Calculated properties

r²SCAN run on Ge_Ni in a-Ni60Nb40, site-averaged (remark: this method missed its lab check; a learned potential made the glass; only 2 sites gave a value; sites were chosen for an easy hop of the host's atom) finished: E_a(vacancy hop) − E_a(Ni self-hop), from barrier difference minus vacancy binding = -0.35 eV
r²SCAN run on Be_Ni in a-Ni60Nb40, site-averaged (remark: this method missed its lab check; a learned potential made the glass; some hops differ from the host atom's; only 2 sites gave a value; sites were chosen for an easy hop of the host's atom) finished: E_a(vacancy hop) − E_a(Ni self-hop), from barrier difference minus vacancy binding = 0.01 eV
RPBE on r²SCAN geometries run on Au_Ni in a-Ni50Ta50, site-averaged (remark: the same calculation in r2SCAN missed its lab check; a learned potential made the glass; only 2 sites gave a value; sites were chosen for an easy hop of the host's atom) finished: E_a(vacancy hop) − E_a(Ni self-hop), from barrier difference minus vacancy binding = -0.22 eV